AgAlGeSe4 (I-4) by r2SCAN+rVV10 => electron mass (in the ab plane) 0.71 m_e, electron mass (along c) 0.44 m_e
SnCa<sub>3</sub>Br<sub>8</sub> (R-3m) by r2SCAN+rVV10 => electron mass (in the ab plane) 0.34 m_e
CuYSrS<sub>3</sub> (Cmcm) by r2SCAN => electron mass (along a) 0.39 m_e, electron mass (along b) 0.93 m_e, electron mass (along c) 1.1 m_e
UIn<sub>2</sub>HgI<sub>6</sub> (P1) by r2SCAN+U => electron mass (at 8° from a) 43 m_e
Ta<sub>2</sub>CoS<sub>6</sub> (C2/m) by r2SCAN+rVV10 => electron mass (along b) 0.75 m_e, electron mass (at 15° from [101]) 1.8 m_e, electron mass (at 3° from [10−1]) 13 m_e
MnP2O6 (C2/c) by r2SCAN+U => electron mass (at 19° from the normal to the bc plane) 0.49 m_e, electron mass (along b) 0.50 m_e, electron mass (at 19° from c) 0.54 m_e
CuTi(PO4)2 (P21/m) by r2SCAN => electron mass (at 5° from [101]) 23 m_e, electron mass (along b) 41 m_e
TiNiAsO<sub>6</sub> (P-31c) by r2SCAN+U => electron mass (in the ab plane) 4.7 m_e, electron mass (along c) 3.0 m_e